(110) fergusonite gadolinium niobate surface, 4.8-Å-thick slab by r²SCAN -> E$_{vac}$ − E$_{VBM}$ 6.10 eV
Hf$_{2}$NiP (P$\bar{1}$), $\mathrm{Se_{P}}$, 1 of 8 replaced by HSE (remark: doubtful: it includes the strain energy of another functional's geometry) -> substitution energy E$_{sub}$ 0.87 eV
TiIn3Al4N8 (P3m1) by GGA-PBEsol -> crystallographic density D$_{x}$ 5.057 g/cm³, ⟨d$_{NN}$⟩ 1.944 Å, lattice parameter along the a axis 6.533 Å, c-axis length 5.440 Å, mean Ti–neighbor distance (4 nearest neighbors) 1.926 Å, mean In–neighbor distance (4 nearest neighbors) 2.152 Å
NiO2 (P63mc) by HSEsol -> calculated lowest direct bandgap 2.766 eV
Ag$_{2}$Ba$_{2}$Se$_{3}$ (P$\bar{1}$), neutral $\mathrm{Ag_{Se}}$ (4-fold site), 28-atom cell, μ$_{i}$ = μ$_{i}$(pure element) by HSE (remark: doubtful: it includes the strain energy of another functional's geometry) -> energy of formation 3.67 eV
VRuO3 (P-1) by GGA-PBEsol -> lowest zone-centre optic mode frequency (negative when imaginary) 197.6 cm-1
CuO$_{2}$Sr (Cmcm), $\mathrm{Pd_{Cu}}$, 1 of 8 replaced by r²SCAN -> DOS near E$_{F}$ (about ±0.4 eV) 0.175 states/eV per atom
yttrium scandate (YScO$_{3}$) (R$\bar{3}$), (10$\bar{1}$1) slab, 18.2-Å-thick slab by r²SCAN -> surface energy σ 1.82 J/m^2